{"compound": "ZnGdTlSe3", "space_group": "No. 63", "method": "r2SCAN+rVV10", "electron mass (along a) [m_e]": 1.2, "electron mass (along b) [m_e]": 2.6, "electron mass (along c) [m_e]": 3.0}
{"compound": "CuH10As4O16", "space_group": "No. 2", "method": "r2SCAN+rVV10", "electron mass (at 26° from a) [m_e]": 14}
{"compound": "MnS2", "space_group": "P21/c", "method": "r2SCAN", "electron mass (at 7° from the normal to the bc plane) [m_e]": 2.3, "electron mass (at 7° from c) [m_e]": 3.9, "electron mass (along b) [m_e]": 5.3}
{"compound": "MoPbRbF6", "space_group": "No. 74", "method": "r2SCAN+U", "electron mass (along a) [m_e]": 0.62, "electron mass (along c) [m_e]": 0.98, "electron mass (along b) [m_e]": 1.2}
{"compound": "C8H18Cl4N2O4Pt", "space_group": "P21/c", "method": "r2SCAN+rVV10", "electron mass (at 2° from c) [m_e]": 1.2, "electron mass (along b) [m_e]": 1.6, "electron mass (at 2° from the normal to the bc plane) [m_e]": 18}
{"compound": "Cr4O9P2", "space_group": "No. 14", "method": "r2SCAN+U", "electron mass (at 14° from [101]) [m_e]": 23}
{"compound": "VHfSrO5", "space_group": "No. 15", "method": "r2SCAN+U", "electron mass (along b) [m_e]": 2.0, "electron mass (at 2° from a) [m_e]": 2.0, "electron mass (at 2° from the normal to the ab plane) [m_e]": 2.7}
{"compound": "Zn2MgBaBr8", "space_group": "No. 147", "method": "r2SCAN+rVV10", "electron mass (in the ab plane) [m_e]": 0.31, "electron mass (along c) [m_e]": 0.34}
{"compound": "Hg2Na2CsF7", "space_group": "No. 139", "method": "r2SCAN", "electron mass (in the ab plane) [m_e]": 0.44, "electron mass (along c) [m_e]": 0.58}
{"compound": "Mg2Rb3Cl7", "space_group": "No. 139", "method": "r2SCAN+rVV10", "electron mass (in the ab plane) [m_e]": 0.40, "electron mass (along c) [m_e]": 0.54}
{"compound": "SnHPO3", "space_group": "Cc", "method": "r2SCAN+rVV10", "electron mass (at 8° from the normal to the ab plane) [m_e]": 0.97, "electron mass (at 8° from a) [m_e]": 2.6, "electron mass (along b) [m_e]": 7.1}
{"compound": "Tl2ScIO8", "space_group": "Cmmm", "method": "r2SCAN", "electron mass (along a) [m_e]": 0.25, "electron mass (along c) [m_e]": 0.27, "electron mass (along b) [m_e]": 0.38}